Computed values

crystal  space group  system  theory  hole mass by G0W0, in the lightest direction [mₑ]  hole mass by G0W0, in the heaviest direction [mₑ]  assured density-of-states mass of the holes by G0W0 [mₑ]  complexity factor of the holes by G0W0  assured complexity factor of the holes by G0W0
rhombohedral InScTe<sub>3</sub>  R3m, No. 160  start: r²SCAN, carriers: holes  G0W0 from r2SCAN  0.27  10.07  0.67  2.1  2.1
orthorhombic HgAg<sub>2</sub>GeSeS<sub>3</sub>  Pmn2<sub>1</sub>, No. 31  start: r²SCAN, carriers: holes  G0W0 from r2SCAN  0.34  5.08  1.21  1.9  1.9
Ga4GeSb2Te  I-4  start: r²SCAN, carriers: holes  G0W0 from r2SCAN  0.27  0.37  0.27  0.9  0.9
orthorhombic BiSbSe<sub>3</sub>  Pnma, No. 62  start: r²SCAN, carriers: holes  G0W0 from r2SCAN  0.91  1.88  2.82  3.2  3.2